Simulation summary

LAK on r²SCAN geometries predicts that an In atom (bonded to 5 O; 3.74 Å from the defect) at interstitial H (charge -1; as a hydroxyl; nearest metals Ga at 2.5 Å, Ga at 2.7 Å, In at 2.7 Å, Zn at 2.7 Å and Ga at 2.8 Å) in InGaZnO4 with an amorphous structure (remark: such values missed their lab check, which had only other elements; a learned potential made the glass; it may ionize in a larger cell; metals trap two of the electrons, and in HSE06 such forms are almost never as stable as charge +1; includes a lasting rearrangement of the glass; the sign means little, as η is near 1) has a ¹¹⁵In quadrupolar coupling constant C_Q of 152 MHz.